DFT results

crystal & space group & theory & remark & formation energy [eV atom⁻¹] \\
\hline
tetragonal Zn₂Ni₃CoSc₆ & I4mm & N12 & - & -0.39 \\
tetragonal NbPb₂O₄ & I4/mmm & r2SCAN meta-GGA & - & -1.83 \\
orthorhombic WV₃Si₂ & Fmm2 & HSE06 hybrid DFT & - & -0.44 \\
tetragonal Cd₅Se₄Te & I4/mmm & r2SCAN+SOC & doubtful: it includes the strain energy of another functional's geometry & -0.59 \\